Q: What does HSE06 give for N on O's site in HfO2 in Pca21 (on the 4a site with 3 Hf + 1 O neighbours at a mean 2.21 Å) (remark: a charge may not be stable; an unsure finite-size correction; the carriers may be the host's own; the host's gap may be too narrow; not checked against measurements)?
A: The charge-state transition level (5+/4+) referenced to the VBM is 0.06 eV and the charge-state transition level (5+/4+) under the CBM is 6.01 eV.

Task: estimate the r2SCAN with HSE06 band edges result for the O_i defect in alpha-calcium fluoride (remark: a lower state may be missing; the carriers may be the host's own; a charge may not be stable; the host's gap may be too narrow).
Answer: charge-state transition level (2+/+) referenced to the VBM 0.47 eV, charge-state transition level (2+/+) under the CBM 8.98 eV, charge-state transition level (+/0) referenced to the VBM 1.52 eV and charge-state transition level (+/0) under the CBM 7.92 eV